First-principles data

| Compound | Symmetry | Functional | Result |
|---|---|---|---|
| Si2Te | Cmcm | r²SCAN+rVV10 | atomic volume 25.9 Å3/atom |
| SrAl2Sb2O7 | R32 | r2SCAN | E_form -2.54 eV per atom |